DFT results

With HSE06 on r2SCAN geometries, we obtain for a Ga atom (bonded to 4 O; 3.10 Å from the defect) at an O vacancy holding one H (charge +1; as H on metal; the missing O was bonded to 1 In and 2 Zn; nearest metals Zn at 1.8 Å, In at 2.0 Å, Zn at 2.8 Å, Zn at 2.9 Å and Zn at 3.0 Å) in amorphous 1:1:2 indium-gallium-zinc oxide (remark: such values missed their lab check; a learned potential made the glass) a ⁷¹Ga quadrupole coupling C_Q (eQV_zz/h) of 10.9 MHz.
Calculations on the reaction C3H9Si* + H2O → C3H10OSi + H* at a full inhibitor layer of (dimethylamino)trimethylsilane (bound by SiMe3(NMe2) + H* → SiC3H9* + C2H7N; 2.5 per nm²) on OH-terminated amorphous HfO2 (6.7 OH nm⁻²) (1.19 nm² cell, gas at 10 Pa) with transition-state theory on HSE06-D3(BJ)//r2SCAN+rVV10 (remark: r2SCAN+rVV10 missed its lab check on layers' densities and losses; a higher saddle may lie on the way; one patch of a glass that a learned potential made; with estimated vibrations) yield a log₁₀ of the net reaction rate per surface site (s⁻¹) at 150 °C, side reactions ignored of -10.2, a log₁₀ of the net reaction rate per surface site (s⁻¹) at 250 °C, side reactions ignored of -8.2, a log₁₀ of the net reaction rate per surface site (s⁻¹) at 350 °C, side reactions ignored of -6.8 and a log₁₀ of the net reaction rate per surface site (s⁻¹) at 450 °C, side reactions ignored of -5.8.
Calculations on *CH3CH(CH3)O → *CH3C(CH3)O + *H over Rh(111) with r2SCAN+rVV10//rev-vdW-DF2 (remark: not checked against measurements; the slab's lower magnetic state isn't used) yield a reaction energy with each species adsorbed separately of -0.17 eV.
Calculations on the surface dissociation step CH3CH(CH)CH3* + * → CH3CH(C)CH3* + H* on Al/Co-terminated CoAl(110) with rev-vdW-DF2 (remark: not checked against measurements) yield a reaction energy with each species adsorbed separately of -0.76 eV.
With DFT (r2SCAN), we obtain for layered hexagonal (held flat) GaN with Y on 33.3% of the cation sites (clamped to the wurtzite phase's (0001) plane at -1% biaxial strain, one quasi-random Ga32Y16N48 cell) (remark: not checked against measurements) an a-axis length of 3.371 Å and a c-axis lattice constant of 5.423 Å.
With harmonic transition-state theory on optB88-vdW//rev-vdW-DF2, we obtain for O2* dissociation to 2 O* on Cp/Ru(0001) at 1.3 Cp/nm² (1.59 nm² cell) (remark: the same calculation in rev-vdW-DF2 missed its lab check on clean surfaces' barriers) a log10 of the backward rate constant in site⁻¹ s⁻¹ at 300 °C and unit coverages of -18.5.
With DFT (r2SCAN), we obtain for InGaZnO4 (space group R3m) doped with 1.4×10²¹ cm⁻³ W on 11.1% of the Ga sites (crystal with Ga and Zn in separate layers, periodic array of neutral dopants, at the undoped r2SCAN lattice, site symmetry m, no spin-orbit coupling) (remark: not checked against measurements; another form is close in energy, and other methods may prefer it) a penetration of the Fermi level into the conduction band of 1.293 eV.
With r2SCAN+rVV10, we obtain for the etch step (*NH)(*O)SiF2 + HF(g) + HF(g) → (*O)SiF3···*NH2 + HF(g) (HF adding across the Si-N back bond, with a second HF as the proton's relay; once the site has reacted with 1 HF) on Si2N2O (amorphous, surface groups per nm²: 1.7 NH2, 3.4 OH, 3.4 NH) (at the Si that starts bonded to F at 1.58, F at 1.60, O at 1.62 and N at 1.68 Å, 1.18 nm² cell) (remark: one patch of a glass that a learned potential made; one site of one small amorphous model; the surface is metastable, as it has a lower form) a Si-F distance at the transition state (a bond that the reaction forms) of 2.64 Å, a F-H distance at the transition state (a bond that the reaction forms) of 1.36 Å, a N-H distance at the transition state (a bond that the reaction forms) of 1.05 Å, a F-H distance at the transition state (a bond that the reaction breaks, shorter of two) of 1.00 Å and a F-H distance at the transition state (a bond that the reaction breaks, longer of two) of 1.80 Å.
With r2SCAN+rVV10, we obtain for ZrCp(NMe2)3 adsorbed on dried amorphous SiO2, with strained, exposed Si and 1.4 free OH per nm² (coverage 0.69 per nm², intact) (remark: partly dissociated, with a bond stretched by over 18%; one small patch, and a learned potential made the glass; the surface is metastable, as it has a lower form; at best metastable, as a reacted form is lower in r2SCAN+rVV10) a Bader charge on the adsorbate (net, positive for electron loss) of 0.02 e and an E_vac(after adsorption) − E_vac(before adsorption) of -1.59 eV.
Calculations on an O atom (bonded to 2 In and 2 Zn; 3.42 Å from the defect) at interstitial H (charge +1; as a hydroxyl; nearest metals Zn at 2.3 Å, In at 2.7 Å, Zn at 2.7 Å, Zn at 2.8 Å and In at 2.8 Å) in amorphous oxide of In and Zn in the atomic ratio 1:3 with DFT (r2SCAN) (remark: not checked against measurements; a learned potential made the glass; without the cell's charged background, about 0.2 eV higher per unit of positive charge; with the core hole its sign may differ) yield an O 1s binding energy shift without final-state effects, relative to the O average in the defect-free film of 0.12 eV and a change in the atom's initial-state O 1s binding energy on introducing the defect of -0.01 eV.
Calculations on La3Sn5 [Cmcm] (r2SCAN structure, axes b < a < c) with DFT (PBEsol) yield a specific Sharvin conductance, (001) plane of 0.321 ×10¹⁵ S/m², a specific Sharvin conductance, (100) plane of 0.253 ×10¹⁵ S/m², a specific Sharvin conductance, (010) plane of 0.257 ×10¹⁵ S/m², a specific Sharvin conductance, (110) plane of 0.259 ×10¹⁵ S/m², a specific Sharvin conductance, (101) plane of 0.298 ×10¹⁵ S/m² and a specific Sharvin conductance, (011) plane of 0.290 ×10¹⁵ S/m².
With LC-ωPBE-D3(BJ)/SMD//B3LYP-D4 with no outer waters, we obtain for the aqueous conversion of [Zr(H2PO4)(OH)(H2O)6]²⁺ (dodecahedral, singlet, ligand bound by 1 phosphoryl O, protonated at phosphoryl O ×2) to [Zr(H2PO4)(OH)(H2O)5]²⁺ (pentagonal bipyramidal, singlet, ligand bound by 1 phosphoryl O, protonated at phosphoryl O ×2) (balanced by liquid water; ligand, in any protonation state: phosphate) (remark: not checked against measurements) a standard Gibbs energy change at 25 °C of -4.9 kJ/mol.
With rev-vdW-DF2, we obtain for adsorbed Co(CH3CH(CH3)NCHCNCH(CH3)CH3) fragment on the Si-terminated (111) facet of CoSi2 a longest intra-adsorbate C-N bond length of 1.49 Å, an intramolecular Co–C bond length of the adsorbed species of 2.03 Å and an intramolecular Co–N bond length of the adsorbed species of 1.97 Å.
With RPBE//rev-vdW-DF2, we obtain for SiH3SiHSiH3 on Si-terminated tetragonal MoSi2(112) with 19.4 preadsorbed Mo atoms per nm² (1.24 nm² cell) (remark: the same calculation in rev-vdW-DF2 missed its lab check on clean surfaces; the surface itself rearranges; a bond is so stretched that an adsorbate may be little more than its pieces; the layer rearranges into a lower form than its reference; an adsorbed state may be short-lived) a formation energy ΔEf with respect to gaseous SiH4 and H2 of -3.74 eV and a ΔE_ads relative to the clean surface (positive = weaker adsorption) of -3.47 eV.
With HSE06 (partly with r2SCAN force constants) + T-matrix and Boltzmann transport, we obtain for a Gd-on-Al substitution in AlN (neutral, 1e20 defects/cm³) (remark: the same calculation in r2SCAN missed its lab check) a κ_lat perpendicular to c at room temperature of 112 W m⁻¹ K⁻¹ and a κL ∥ c at room temperature of 116 W m⁻¹ K⁻¹.
With r2SCAN + harmonic transition-state theory, we obtain for a near-interface N dangling bond with two N-Si back bonds in a nitrided-SiO2/Si(110) stack (0.3 Å into the amorphous SiO2 from interface 2, total charge +1, reaction: N-H → bare N + H in a nearby bond) (remark: one path at one site in one model; a carrier stays in the bands, so the reacting atoms have another charge; only H's modes are counted; no tunnelling; not checked against measurements) a forward H/D kinetic isotope effect at 125 °C of 4.7, a forward H/D kinetic isotope effect at 400 °C of 2.6, a hydrogen-to-deuterium isotope effect on the backward reaction rate at 125 °C of 2.1 and a hydrogen-to-deuterium isotope effect on the backward reaction rate at 400 °C of 1.7.